| Compound | Space group | Case | Method | Remark | Zr-91 spin-dipolar hyperfine constant A$_{dip}$ (A∥ = A$_{iso}$ + 2A_dip) [MHz] |
|---|---|---|---|---|---|
| monoclinic ZrO$_2$ | P2$_1$/c | pair made of germanium on the zirconium site and a vacant oxygen site, charge -1, spin 1/2, on the O site with 3 Zr at a mean 2.09 Å, about C1 symmetry, nucleus: Zr with 6 O at 2.04 to 2.28 Å, 2.89 Å from the atom with the most spin | DD-PBE0 on HSE06 geometries | the isotropic part lacks core polarization | -10.8 |
| HfZrO$_4$ | Pc | pair made of carbon on the oxygen site and gallium on the hafnium site, polar orthorhombic phase, Hf and Zr in alternate (001) planes, charge 0, spin 1/2, on the O site with 2 Hf and 1 Zr at a mean 2.11 Å, about C1 symmetry, nucleus: Zr with 7 O at 2.08 to 2.24 Å, 3.1 Å from the atom with the most spin | r2SCAN on HSE06 geometries | this charge is never the stable one; the isotropic part lacks core polarization; in a test radical the isotropic part was over 25% off the all-electron value | -1.64 |